Calculated properties

Calculations on CH₃CH₂I* on Rh(111) with C5H5 preadsorbed at 1.9 nm⁻² (supercell area of 1.57 nm²) with rev-vdW-DF2 yield a smallest bond length between I of the adsorbate and Rh of the surface of 2.67 Å, a longest C-H bond length in the adsorbate of 1.11 Å, a C–C bond length in the adsorbate of 1.50 Å and a C-I bond length of the adsorbed species of 2.29 Å.